| Formula | Space group | Functional | Remark | Formation energy [eV/atom] |
|---|---|---|---|---|
| YCu2As2 | P-3m1 | PBEsol | - | -0.63 |
| CrB-type YGe | No. 63 | BEEF-vdW | - | -0.87 |
| LaTiAl₂O₆ | No. 123 | r2SCAN+rVV10 | doubtful: it includes the strain energy of another functional's geometry | -3.20 |
| BAl₃P₂As₂ | No. 35 | PET-OMat-S (machine-learned potential) | - | -0.32 |
| Pb₃HgS₄ | No. 1 | AM05 | doubtful: it includes the strain energy of another functional's geometry | -0.45 |
| Ti₂MoCoIr₂Si₃ | No. 38 | MACE-MPA-0 (machine-learned potential) | - | -0.80 |
| MnFeCo6Ga4 | I4/mmm | SevenNet-0 (machine-learned potential) | - | -0.21 |
| Pd₉NiSn₂ | No. 123 | PET-OMat-S (machine-learned potential) | - | -0.32 |
| BAl₂P₂As | No. 156 | PBEsol | - | -0.26 |
| Sc₂Al₂B₃N₇ | No. 44 | vdW-DF-C09 | doubtful: it includes the strain energy of another functional's geometry | -1.30 |
| LaH2Cl | R-3m | LDA | doubtful: it includes the strain energy of another functional's geometry | -1.40 |
| Sn₆CuTeSe | No. 174 | HSE06 | - | 0.11 |
| La4Zn2In | R-3m | AM05 | doubtful: it includes the strain energy of another functional's geometry | -0.22 |
| HfSe₃ | No. 63 | LDA | doubtful: it includes the strain energy of another functional's geometry | -1.03 |
| Al₃PAs₂ | No. 119 | LDA | - | -0.54 |
| BaLaFe₂O₆ | No. 123 | r²SCAN | - | -2.54 |